DFT results

compound & system & method & remark & result \\
\hline
adsorbed CCCHCO on Ru(10$\bar{1}$1) & - & r²SCAN+rVV10//rev-vdW-DF2 & the same calculation in rev-vdW-DF2 missed its lab check & formation energy E$_{f}$ with respect to gaseous CH$_{4}$, H$_{2}$O and H$_{2}$ 4.64 eV \\
interstitial O in amorphous InGaZnO4 (cooled at 270 K/ps) & at a site where it rests at charge 0 as a peroxide ion, with O bonded to Zn at 2.00 Å, In at 2.09 Å, and O bonded to In at 2.12 Å, Zn at 2.27 Å, Zn at 2.32 Å, Fermi level at the conduction band minimum, against ½O2 & HSE & a learned potential made the glass; not checked against measurements, and a related check on crystals missed; one site in one model; includes a lasting rearrangement of the glass & formation energy of the defect in the -2 charge state -1.41 eV \\
Mo(CO)₄(ads) on Mo(321) & - & rev-vdW-DF2 & this method missed its lab check & ΔE$_{f}$ [Mo(s), CH$_{4}$(g), H$_{2}$O(g), H$_{2}$(g) reference] 2.87 eV \\